{"compound": "the reaction hfac* + H2O2* → Hhfac* + OOH* on Cu(111)", "system": "Hhfac: hexafluoroacetylacetone (enol), hfac: hexafluoroacetylacetonate", "method": "harmonic transition-state theory on rev-vdW-DF2", "remark": "this method missed its lab check on barriers; a lower minimum lies just before the saddle", "log10 of the forward rate constant in s⁻¹ (200 °C, per site at unit coverages)": 11.3, "log10 of the forward rate constant in s⁻¹ (300 °C, per site at unit coverages)": 11.2, "log10 of the forward rate constant in s⁻¹ (400 °C, per site at unit coverages)": 11.0}
{"compound": "(0001) surface of β-Si3N4 with 6.0 F/nm² and 6.0 NH/nm²", "system": "Al atom (bonded to 2 C and Cl, and to F of the surface) of intact adsorbed AlMe2Cl, coverage 0.67 per nm²", "method": "HSE06 ΔSCF on r²SCAN+rVV10 geometries", "remark": "its lab check passed, but had no case like this; its calibration, in a metal, may not carry over", "core-level Al 2p3/2 binding energy (from the vacuum level of the adsorbate-free surface, calibrated to one measured line) [eV]": 79.04}
{"compound": "amorphous HfO2 with a surface OH density of 6.7 nm⁻²", "system": "band of the antisymmetric Hf-O stretch of OH bonded to two Hf (mixed with the bend of OH bonded to two Hf; the higher in wavenumber of 2 such; one mode per cell) at the reacting site before the step O-HfCl3* + H2O → O-HfCl2(OH)* + HCl (earlier: HfCl4 binds at O-H and loses Cl as HCl), 1.2 nm² cell", "method": "DFT-PBEsol", "remark": "not checked against measurements; one small patch, and a learned potential made the glass; less sure, as it couples to atoms that were held; rough, from few k-points", "infrared intensity (per cell, summed over both in-plane directions) [km/mol]": 400}
{"compound": "H-covered silicon (001) surface with 2×1 periodicity, apart from the reaction site, containing one subsurface P atom just under the reaction site", "system": "reaction SiH2Cl2(g) → SiH2Cl* + Cl* (dissociative adsorption) at the two atoms of one dimer (bare Si and bare Si), 2.36 nm² cell", "method": "RPBE//r²SCAN+rVV10", "remark": "r2SCAN+rVV10 missed its lab check on barriers; a lower path may exist", "activation barrier (from the adsorbed state) [eV]": 0.36}
{"compound": "4H-carborundum", "space_group": "P63mc, no. 186", "system": "Mg_Si–C_i complex, on the quasi-cubic site of Si, net spin 1 μB at charge +1 and 0 μB at charge 0, in a metastable form at charge +1", "method": "HISS + one-dimensional multiphonon theory with HSE06 coupling", "remark": "from an extrapolated curve; near or past the s-wave limit, so it only shows fast capture; such values missed their lab check badly, and real capture can be far faster", "direct multiphonon capture cross-section at 300 K (hole capture at charge 0) [cm²]": 4.5e-14}
{"compound": "organosilicate glass (SiCOH) with CH2 as a quarter of its bridges (modelled as Si32C16O48H32)", "system": "reaction Si-O + CH3OH → Si-OCH3 + H-O of one molecule with one Si-O bond, at one 1.64 Å bond picked for a low product, with the attacked Si bonded to 3 O and 1 C, and the leaving O to 2 Si at an angle of 135° to the bond", "method": "PBE0-D3(BJ) on r²SCAN+rVV10 geometries", "remark": "the glass is a bond-switching model", "calculated gap of the cell at Γ (before the molecule comes) [eV]": 7.01, "calculated gap of the cell at Γ (with the molecule beside it, before it reacts) [eV]": 7.07, "calculated gap of the cell at Γ (at the transition state) [eV]": 7.07, "calculated gap of the cell at Γ (in the product) [eV]": 7.05}
{"compound": "Ru(0001)-(2×2) with 0.25 ML of O in hcp sites", "system": "surface Ru atom (bonded to O and 9 Ru, and to O of the adsorbate; 1.1 Å below the adsorbate-free surface's top heavy atom) beside intact adsorbed (3-aminopropyl)triethoxysilane, coverage 0.57 per nm²", "method": "PBEsol ΔSCF on r²SCAN+rVV10 geometries", "remark": "its lab check passed, but had no case like this", "core-level Ru 3d5/2 binding energy (from the Fermi level, calibrated to one measured line) [eV]": 280.14, "core-level Ru 3d5/2 binding-energy shift (relative to the substrate's own line) [eV]": 0.15}
{"compound": "Mg_Hf near the a-HfO2/a-SiO2 interface", "system": "0.2 Å into the amorphous SiO2 from interface 2, at a site bonded to 7 O", "method": "DFT (r2SCAN)", "remark": "one site in one model; shallow levels aren't counted; includes a wider rearrangement of the stack", "stable charge with the Fermi level at the VBM of amorphous HfO2 [e]": 0.00, "stable charge with the Fermi level at the CBM of amorphous HfO2 [e]": -2}
{"compound": "(V_O + Cl) near the interface of monolayer WS2 with an overlying amorphous HfO2 film", "system": "1.1 Å into the amorphous HfO2 from interface 1", "method": "r²SCAN+rVV10", "remark": "one site in one model; the defect moves or rebonds away from this site; a lower structure may be missing; not checked against measurements", "passivation reaction energy (negative if exothermic) exchanging atoms with Cl2 molecules (Fermi level at mid-gap of monolayer WS2) [eV]": -1.46, "passivation reaction energy (negative if exothermic) from HCl, releasing 1/2 H2 (Fermi level at mid-gap of monolayer WS2) [eV]": -0.50}
{"compound": "dinickel silicide", "space_group": "Pnma, no. 62", "system": "vacancy-assisted Os migration, on Ni's site, paired with a vacancy of Ni, axes b < a < c", "method": "optB86b-vdW on r²SCAN geometries", "remark": "not checked against measurements; activation energies built on it missed their lab check", "migration barrier (along [010]) [eV]": 1.67, "upper bound on the migration barrier (within the (100) plane) [eV]": 2.40, "upper bound on the migration barrier (in all three dimensions) [eV]": 2.74, "top of the highest hop in which the guest moves (above the lowest guest-vacancy pair) [eV]": 1.67}
{"compound": "ordered In0.5Al0.5P", "space_group": "P-4m2, no. 115", "system": "Au_In defect, with the pure elements as reservoirs", "method": "rev-vdW-DF2 with HSE06 band edges", "remark": "not checked against measurements", "formation energy with Fermi level in mid gap [eV]": 1.58, "most stable charge with Fermi level in mid gap [e]": -1}
{"compound": "amorphous InZnO_x (In/Zn = 1/2)", "system": "Zn atom (bonded to 4 O; 3.88 Å from the defect) at an O vacancy (charge 0; the missing O was bonded to 4 Zn; nearest metals Zn at 1.4 Å, Zn at 1.6 Å, Zn at 1.7 Å, Zn at 2.3 Å and Zn at 3.1 Å)", "method": "DFT (r2SCAN)", "remark": "not checked against measurements; a learned potential made the glass; with the core hole its sign may differ", "initial-state Zn 1s binding-energy shift (relative to its element's mean in the defect-free film) [eV]": 0.22, "initial-state Zn 1s binding-energy shift (relative to the same atom without the defect) [eV]": -0.01}